Computed values

crystal & space group & functional & remark & E$_{form}$ [eV per atom] & expt. \\
\hline
rhombohedral LiCu$_3$O$_2$ (lithium copper oxide) & R-3m, no. 166 & r2SCAN+D3(BJ) & doubtful: it includes the strain energy of another functional's geometry & -0.77 & - \\
trigonal Ge$_2$Sc$_2$Te$_5$ & P-3m1, no. 164 & GGA-PBEsol & - & -0.68 & - \\
Mn3PtNi2Sb3 & P3m1 & LDA & doubtful: it includes the strain energy of another functional's geometry & 0.03 & - \\
rhombohedral YSc$_3$InN$_5$ (yttrium scandium indium nitride) & R3m, no. 160 & GGA-PBE & - & -1.37 & - \\
orthorhombic SrPbPI & Pmm2, no. 25 & PBE+D3 & - & -0.71 & - \\
monoclinic WMoSSe$_3$ & Cm, no. 8 & PBE+D3(BJ) & - & -0.71 & - \\
SiO2 & Fd-3m & TPSS & - & -2.89 & formation enthalpy = -906 kJ/mol (β cristobalite, 298 K) \\
Cu2Cd3Sn3O8 & C2 & LDA & doubtful: it includes the strain energy of another functional's geometry & -1.07 & - \\